Simulation summary

crystal  system  method  remark  initial-state O 1s BE with the defect minus that without it, for one atom 3.6 Å from the defect center [eV]  average initial-state Si 2p BE shift due to the defect for 2 atoms 3.6 Å from its center [eV]  average initial-state Si 2p BE shift due to the defect for 2 atoms 3.7 Å from its center [eV]  initial-state Si 2p BE with the defect minus that without it, for one atom 3.8 Å from the defect center [eV]  initial-state O 1s BE with the defect minus that without it, for one atom 3.8 Å from the defect center [eV]  average initial-state Si 2p BE shift due to the defect for 2 atoms 3.9 Å from its center [eV]
SiO2/Si(110) (model 2)  Si dangling bond (backed by three Si, a centre of the Pb family) (charge -1; 1.8 Å into the Si from the interface; nearest its centre are Si at 0.0 Å, Si at 2.3 Å and Si at 2.3 Å) in a stack  PBEsol on HSE06 geometries  atoms' shifts narrowly missed their lab check; one small model of the interface  -0.35  -0.40  -0.35  -0.31  -0.36  -0.36